DFT results

We ran PBEsol-1/2 on Zn2AsN3 (Cmc21) and found that its PBEsol-1/2 lowest direct band gap minus fundamental band gap is 0.22 eV.

We ran PBEsol-1/2 on BaSr2I6 (C2/c) and found that its PBEsol-1/2 lowest direct band gap minus fundamental band gap is 0.05 eV.

We ran PBEsol-1/2 on CdIn2GeN4 (I-42m) and found that its PBEsol-1/2 lowest direct band gap minus fundamental band gap is 0.00 eV.

When BeZnSi2As4 (I-4) is calculated with PBEsol-1/2, the PBEsol-1/2 lowest direct band gap minus fundamental band gap is 0.24 eV.